monoclinic HfO$_2$($\bar{1}$11), hydroxylated with 2.3 nm⁻² terminal OH, 2.3 nm⁻² bridging OH and 2.3 nm⁻² H$_2$O, reaction O-H* + MgCp2 → O-Mg(C5H5)* + CpH (first ligand exchange), A = 1.31 nm² per surface cell by rev-vdW-DF2//r2SCAN+rVV10 (remark: r2SCAN+rVV10 missed its lab check on barriers; a higher saddle may lie on the way) -> transition-state energy (relative to the separated reactants) -0.74 eV, reverse barrier (from the adsorbed products) 0.76 eV
α-cristobalite SiO2(101) with 4.9 single silanols per nm², reaction Ge-O-H* + LaCp3 → Ge-O-La(C5H5)2* + CpH (next cycle's ligand exchange; following O-H* + GeCl4 → O-GeCl3* + HCl and then O-GeCl3* + H2O → O-GeCl2(OH)* + HCl and then O-GeCl2(OH)* + H2O → O-GeCl(OH)2* + HCl and then O-GeCl(OH)2* + H2O → O-Ge(OH)3* + HCl; the grafted Ge is bonded to one O of the surface), 1.63 nm² cell by transition-state theory on HSE06-D3(BJ)//r2SCAN+rVV10 with a ωB97M-V cluster correction (remark: r2SCAN+rVV10 missed its lab check on barriers; the products lie above the transition state) -> log10 of the rate constant of crossing the barrier in s⁻¹ (from the adsorbed state, 100 °C) 3.3, log10 of the rate constant of crossing the barrier in s⁻¹ (from the adsorbed state, 200 °C) 5.4, log10 of the rate constant of crossing the barrier in s⁻¹ (from the adsorbed state, 300 °C) 6.7, log10 of the rate constant of crossing the barrier in s⁻¹ (from the adsorbed state, 400 °C) 7.7
In grain-boundary diffusion in the (10$\bar{1}$1)[1$\bar{2}$10] symmetric tilt GB of HCP Ru by GGA-PBEsol (remark: the same calculation in r2SCAN missed its lab check) -> segregation energy from its most stable site in bulk Ru (negative if bound) -0.35 eV